{"formula": "zircon-type scandium vanadate", "xc": "DFT (r2SCAN)", "CBM effective mass [mₑ]": 1.20}
{"formula": "orthorhombic WPdRb2S4", "sg": "Fddd, no. 70", "xc": "r²SCAN+rVV10 shifted to the HSE06 gap", "index of refraction for a-polarized light (589 nm)": 3.24, "refractive index at 589 nm for light polarized along b": 3.00, "refractive index n_c at 589 nm": 2.88}
{"formula": "monoclinic NaRbSb2O4", "sg": "C2, no. 5", "xc": "DFT (r2SCAN)", "n-type DOS effective mass [mₑ]": 1.1, "300 K effective density of conduction-band states N_C [cm⁻³]": 3.1e+19, "splitting between the lowest and second-lowest conduction bands [eV]": 1.33, "hole effective mass [mₑ]": 3.2, "hole density-of-states effective mass [mₑ]": 6.1, "effective density of states at the valence band edge at room temperature [cm⁻³]": 3.8e+20}
{"formula": "triclinic Al24Pt9Sc4", "sg": "P-1, no. 2", "xc": "DFT (r2SCAN)", "mean atomic volume [Å3/atom]": 16.4}